At the DFT-PBEsol level, a (110) slab of δ-TiN (4.5 Å thin film) (remark: doubtful: it includes the strain energy of another functional's geometry) shows a surface formation energy of 3.13 J/m^2.